| Crystal | Symmetry | Case | Theory | Isotropic part of the ¹⁷O hyperfine tensor [MHz] | Anisotropic ¹⁷O hyperfine coupling constant b (A∥ = a + 2b) [MHz] | ∫(ρ↑ − ρ↓) dV over the atom's Voronoi cell [electrons] | Local s-channel spin population (PAW-sphere projection) [electrons] | PAW-sphere p spin population of the atom [electrons] |
|---|---|---|---|---|---|---|---|---|
| monoclinic HfO2 | P21/c | C on O's site next to Sc on Hf's site, charge 0, spin 1/2, on the O site with 3 Hf at a mean 2.08 Å, about C1 symmetry, nucleus: O with 4 Hf at 2.11 to 2.27 Å, 2.55 Å from the atom with the most spin | DFT-HSE06 | -13.5 | -4.19 | 0.031 | 0.002 | 0.018 |